Calculated properties

orthorhombic CaNb2O4 (Cmcm) / DFT (r2SCAN) / heat of formation: -2.68 eV per atom
trigonal Ca18Ac9P8NBr36 (P3m1) / DFT (r2SCAN) / heat of formation: -2.12 eV per atom
cubic barium carbodiimide (BaCN2) (Pa-3) / r2SCAN+rVV10 / heat of formation: -0.97 eV per atom; vs lab value: BaCN2 (phase not stated): formation enthalpy = -63.6 kcal/mol (298 K)
tetragonal BaRh8Ga6Bi2 (P4/nmm) / DFT (r2SCAN) / heat of formation: -0.66 eV per atom